We ran r²SCAN on InAsS3 [Cmc21] (remark: signs depend on the cell's orientation) and found that its SHG coefficient d31 is 41.4 pm/V, its SHG coefficient d33 is -25.5 pm/V and its SHG coefficient d32 is -2.54 pm/V.
When Y3ScO6 [Cmc21] is calculated with r²SCAN (remark: signs depend on the cell's orientation), the SHG coefficient d33 is -4.28 pm/V, the SHG coefficient d31 is 3.50 pm/V and the SHG coefficient d32 is 1.79 pm/V.
We ran r²SCAN on Ag₃ZrF₇ [Cm] (remark: signs depend on the cell's orientation) and found that its SHG coefficient d33 is -2.46 pm/V, its SHG coefficient d13 is 1.06 pm/V, its SHG coefficient d11 is 0.58 pm/V, its SHG coefficient d32 is -0.54 pm/V, its SHG coefficient d31 is 0.03 pm/V and its SHG coefficient d12 is -0.01 pm/V.
When SeS₂ [P1] is calculated with r²SCAN (remark: signs depend on the cell's orientation), the SHG coefficient d12 is -13.4 pm/V, the SHG coefficient d14 is 8.83 pm/V, the SHG coefficient d22 is -8.60 pm/V, the SHG coefficient d23 is 5.61 pm/V, the SHG coefficient d13 is 5.02 pm/V and the SHG coefficient d33 is -4.93 pm/V.